Sc2 Se1 Si1 (P4/mmm, #123) was studied in r²SCAN, where its position of the reflectivity dip equals 390 nm and its reflectivity at the bottom of the spectral dip equals 37 %.
Al3 Mg1 Ni4 (R-3m, #166) was studied in r²SCAN, where its position of the reflectivity dip equals 520 nm and its reflectivity at the bottom of the spectral dip equals 38 %.
Within r²SCAN, Ca1 P2 Zr1 (R-3m, #166) is found to have a position of the reflectivity dip of 440 nm and a reflectivity at the bottom of the spectral dip of 26 %.
Within r²SCAN, Ga1 Nb1 Pd2 (P4/mmm, #123) is found to have a position of the reflectivity dip of 460 nm and a reflectivity at the bottom of the spectral dip of 43 %.
N4 Sc2 Y1 Zr1 (R3m, #160) was studied in r²SCAN, where its position of the reflectivity dip equals 630 nm and its reflectivity at the bottom of the spectral dip equals 4 %.
Within r²SCAN, Au2 Mg2 Sc1 (Pmmn, #59) is found to have a position of the reflectivity dip of 470 nm and a reflectivity at the bottom of the spectral dip of 51 %.
Within r²SCAN, Ba4PtAu (P4/mmm) is found to have a position of the reflectivity dip of 480 nm and a reflectivity at the bottom of the spectral dip of 11 %.
Within r²SCAN, C1 Hf1 Ti1 (P3m1, #156) is found to have a position of the reflectivity dip of 560 nm and a reflectivity at the bottom of the spectral dip of 32 %.
Within r²SCAN, Al5 Ca5 Sn1 (P-6m2, #187) is found to have a position of the reflectivity dip of 650 nm and a reflectivity at the bottom of the spectral dip of 53 %.
Within r²SCAN+rVV10, Cs1 Eu1 S2 (P63/mmc, #194) is found to have a position of the reflectivity dip of 430 nm and a reflectivity at the bottom of the spectral dip of 13 %.
Ba4 In1 Zn3 (I4/mmm, #139) was studied in r²SCAN, where its position of the reflectivity dip equals 400 nm and its reflectivity at the bottom of the spectral dip equals 49 %.
Within r²SCAN, MgZrRh2 (Fm-3m) is found to have a position of the reflectivity dip of 620 nm and a reflectivity at the bottom of the spectral dip of 33 %.
C2 Hf4 P1 Zn1 (P-6m2, #187) was studied in r²SCAN, where its position of the reflectivity dip equals 650 nm and its reflectivity at the bottom of the spectral dip equals 28 %.
Within r²SCAN, KNa6Au4 (P-6m2) is found to have a position of the reflectivity dip of 600 nm and a reflectivity at the bottom of the spectral dip of 30 %.
Al2 Pt2 Rh1 Sn1 Y3 (Amm2, #38) was studied in r²SCAN, where its position of the reflectivity dip equals 480 nm and its reflectivity at the bottom of the spectral dip equals 45 %.
Within r²SCAN, Ba1 Ca1 In2 Sn2 (P-3m1, #164) is found to have a position of the reflectivity dip of 660 nm and a reflectivity at the bottom of the spectral dip of 39 %.